Calculated properties

According to PBE, tetragonal Fe5Co4Ni (#123) has a heat of formation of 0.0 eV/atom. At the PBE level, Sr3Co4Ga4 (I-43m) shows a heat of formation of -0.2 eV/atom. At the MACE-MPA-0+D3(BJ) (machine-learned potential) level, rhombohedral Ga3ScO6 (#148) (ordered R-3 structure with 50% unlike-atom pairs) shows a heat of formation of -2.5 eV/atom. According to PBEsol, monoclinic Ni3Ag3Sn2 (#6) has a heat of formation of 0.0 eV/atom.